{"compound": "RhGeRuTe3", "space_group": "P21", "method": "r2SCAN+rVV10", "ΔE_f [eV per atom]": -0.30}
{"compound": "rock-salt SrO", "space_group": "Fm3̄m", "observed": "shear modulus = 59.1 GPa (rock salt, single crystal, 298 K, Hill average from single-crystal constants, ultrasonic pulse), Young's modulus = 142.3 GPa (300 K, Hill average of single-crystal elastic constants)", "method": "r2SCAN+rVV10", "elastic shear modulus [GPa]": 61, "E [GPa]": 152}
{"compound": "Sc₂CO(101̄4) surface", "space_group": "R3̄m", "method": "r²SCAN", "remark": "on (10−14), with the saddle 0.33 eV below the gas", "r2SCAN NH₃(g) dissociative chemisorption barrier [eV]": 0.00}
{"compound": "K₂LiMgMnO₄", "space_group": "Fddd", "method": "r2SCAN+U", "magnetic moment per atom [μB per atom]": 0.00}
{"compound": "Cs3W2Si2N8", "space_group": "Pmm2", "method": "r²SCAN", "ΔE_f [eV per atom]": -0.72}
{"compound": "B₁₅PN₁₆", "space_group": "Cmc2₁", "method": "HSE06+D3", "calculated VBM–CBM gap [eV]": 4.05}
{"compound": "CaCu₂O₄", "space_group": "P4/mnc", "method": "r²SCAN", "ΔE_f [eV per atom]": -1.35}
{"compound": "Ge₂Si₁₇", "space_group": "R3", "method": "HSE", "calculated VBM–CBM gap [eV]": 1.12}